Simulation summary

Formula  Space group  System  Theory  Result
CoFeInTi  F4̄3m, No. 216  -  LDA  compression modulus 207 GPa
GaNiP  F4̄3m, No. 216  cell parameters taken from NiAlP  SOGGA11  lowest Γ-point phonon frequency excluding acoustic modes (imaginary reported as negative) 222.8 cm⁻¹
Ag2HgSnSe2Te2  Fmm2  -  PBEsol  volume per atom 30 A^3/atom
FrK3Br4  Cmmm  -  WC  calculated electronic band gap 4.0 eV